Computed values

formula & space group & case & functional & remark & result \\
\hline
Co & P6$_3$/mmc & close-packed ledges of alternating A and B character on the (0001) surface plane, unreconstructed, one layer high, from the vicinal (0 1 -1 10) surface with terraces 10.6 Å wide, mean of two alternating steps & RPBE on rescaled PBEsol geometries & such dipoles came out smaller than the few measured ones & step-induced dipole moment μ per edge repeat (μ > 0 lowers the work function) 0.177 D \\
shorted metal-ferroelectric-metal structure of Pca2_1 Hf$_{0.5}$Zr$_{0.5}$O$_2$(001) with Ti-terminated TiN(111) as top and bottom electrodes & - & 8 cation planes thick, ordered alloy, rock-salt TiN strained to fit the film, abrupt single-domain model, polarization counted from cubic fluorite & spin-polarized r2SCAN+rVV10 on geometries relaxed without spin & the same calculation in r2SCAN+rVV10 missed its lab check; includes any change in the interface's bonding & switching-induced shift of the electron injection barrier (P away from minus toward the electrode) 0.50 eV \\
α-quartz SiO$_2$ & P3$_2$21 & interstitial hydrogen atom next to sulfur at the oxygen position, net spin 1 μB at charge +2 and 0 μB at charge +1, in a metastable form at charge +1 & r2SCAN meta-GGA & the same atoms are lower as another defect; the pair isn't bound at some charges; one charge would lose its carrier to a band; from an extrapolated curve; such values missed their lab check & Franck–Condon relaxation energy in charge state +2 after a vertical transition from charge state +1 0.85 eV; HR factor, q = +2, starting at the q = +1 geometry 22 \\
α-Al2O3 & R-3c & C on Al's site next to Y on Al's site, charge +2, spin 1/2, about C1 symmetry, nucleus: Al with 6 O at 1.81 to 2.01 Å, 2.01 Å from the atom with the most spin & r2SCAN on HSE06 geometries & the isotropic part lacks core polarization & isotropic hyperfine parameter a for ²⁷Al -12.3 MHz; ²⁷Al anisotropic hyperfine constant b (A∥ = a + 2b) 0.56 MHz \\
Si$_3$H$_8$* dissociation to SiH$_3$SiH$_2$SiH$_2$* and H* on the Co/Si-terminated CoSi(100) surface at a preadsorbed CH$_2$CHCH$_2$ coverage of 3.4 nm⁻² & - & 1.17 nm² cell & r2SCAN+rVV10//rev-vdW-DF2 & the same calculation in rev-vdW-DF2 missed its lab check on clean surfaces' barriers; the layer rearranges into a higher form than its reference, and a lower one may exist; the slab's lower magnetic state isn't used & reverse activation barrier from the separately adsorbed products 0.14 eV; E$_{TS}$ − E(gas-phase reactant) -1.99 eV \\
the reaction cyclo[C(CH)CCHCHCH]* → cyclo[CCCHCHCH]* + CH* on Si-terminated ZrSi2(021) (axes c < a < b) & - & - & RPBE//rev-vdW-DF2 & a much lower path may exist & forward barrier E$_a$,fwd, referenced to the adsorbed reactant 1.97 eV \\
AlH(CH$_3$)$_2$* → Al(CH$_3$)$_2$* + H* on F-precovered Al/Rh-terminated RhAl(110) (11.9 F/nm²) & - & 1.01 nm² cell & RPBE//rev-vdW-DF2 & this method puts whole depositions too far uphill; the surface itself rearranges; an adsorbed state may be short-lived; it may split as it lands; the layer rearranges into a lower form than its reference; the layer has a lower arrangement that the search missed; may include a further rebuilding of the surface & ΔE$_r$ (each adsorbed species calculated separately) -0.84 eV \\
clean Re(0001) & - & reaction CoCp(CO)2 → Co(C5H5)(CO)* + CO* (dissociative adsorption), 1.05 nm² cell & r2SCAN+rVV10 & - & ZPE shift of the initial-state adsorption energy (before reaction) -0.03 eV; ZPE contribution to the overall reaction energy, from the separated reactants to the product -0.05 eV \\